Ti₃Co₂Ag₃ (P-62m) was studied in DFT (r2SCAN), where its density equals 8.111 g/cm³, its mean distance to the nearest neighbour equals 2.600 Å, its lattice constant a equals 6.934 Å, its lattice constant c equals 2.877 Å and its mean distance from the Ag site to its 12 nearest neighbours equals 2.841 Å.
Sc4NbTe4 (C2/m) was studied in DFT (r2SCAN), where its mean distance from the Nb site to its 6 nearest neighbours equals 2.945 Å.